DFT results

formula, space group, case, functional, computed Eg^QP (G₀W₀) [eV]
NaScS2, "R-3m, No. 166", -, G0W0@r2SCAN, 3.45
NbTeI, "R3m, No. 160", "gap: G0W0, wavelength: 1064, thickness: 500", derived from G0W0@r2SCAN, 0.80
TiSnO4, "Cmmm, No. 65", -, derived from G0W0@r2SCAN, 3.66
CaLa2GeCl4, "P-3m1, No. 164", -, derived from G0W0@r2SCAN, 0.78
In3PO4, P1, -, derived from G0W0@r2SCAN, 1.25